First-principles data

Q: What does DFT-LDA give for monoclinic TaW in Pm, no. 6?
A: The volume is 16.2 Å³/atom.

Q: What does HSE give for a neutral Re vacancy in Cs2ReCl6 in Fm-3m (36-atom cell) (remark: doubtful)?
A: The calculated widest gap near the Fermi level is 0.735 eV.

Q: What does PBE+D3(BJ) give for a neutral S-on-W antisite (site 3 of 3) in TaW3S4Se4 in P3m1 (36-atom cell)?
A: The density of states within about 0.4 eV of the Fermi level is 0.280 states/eV per atom.

Task: estimate the GGA-PBEsol result for chalcopyrite MgSiP$_2$ in I$\bar{4}$2d, no. 122.
Answer: elastic constant C44 50.04 GPa, Poisson's ratio (Hill average) 0.315, longitudinal speed of sound in a polycrystal 7.186 km/s, transverse speed of sound in a polycrystal 3.736 km/s and elastic Debye temperature 453.2 K

Task: estimate the PET-MAD-S 1.6 (machine-learned potential) result for a neutral Ga-on-Ru antisite in Ru3Ga in P63/mmc (24-atom cell, Ga-rich).
Answer: formation energy -0.50 eV

In experiments on Cu3VS4 (P-43m), a = 5.38 Å (H2_4, diffraction).
Q: What does GGA-PBE give for sulvanite Cu3VS4 in P-43m?
A: The lattice constant a is 5.435 Å.

Task: estimate the HSE result for rhombohedral ordered AlAs$_{0.5}$Sb$_{0.5}$ in R3m, no. 160.
Answer: calculated smallest direct gap 1.096 eV

Q: What does r²SCAN give for a neutral C vacancy in HfZrCN in R3m (28-atom cell)?
A: The mean outward shift of the defect site's first shell of neighbours is 0.091 Å and the largest shift of a host atom is 0.102 Å.

Q: What does GGA-PBEsol give for a Br$_{I}$ center in a sheet of Pd$_5$AlI$_2$ (1 out of 8) (remark: doubtful)?
A: The density of states within about 0.4 eV of the Fermi level is 0.445 states/eV per atom.

In the lab, YAlO3 (perovskite, Pnma) shows a formation enthalpy of -1813.4 kJ/mol (298 K).
Task: estimate the revPBE result for rhombohedral YAlO$_3$ in R$\bar{3}$c, no. 167.
Answer: formation energy -3.08 eV/atom

Q: What does DFT-LDA give for the (001) facet of rutile VO$_2$ (5.7-Å-thick slab)?
A: The net magnetic moment is 0.33 μB/atom.

Experiment gives bulk TiRu (B2, Pm-3m) a band gap of 0 eV (a metal, no gap).
Q: What does DFT-LDA give for the (110) facet of B2 TiRu in Pm$\bar{3}$m, no. 221 (10.8-Å-thick slab)?
A: The calculated band gap is 0.00 eV.